Simulation summary

At the LDA level, Zn4HgSTe4 (space group R3m) (remark: doubtful: it includes the strain energy of another functional's geometry) shows a formation energy from the elements of -0.4 eV/atom. According to r2SCAN, Ag2SrGeS4 (space group I222) has a formation energy from the elements of -0.9 eV/atom.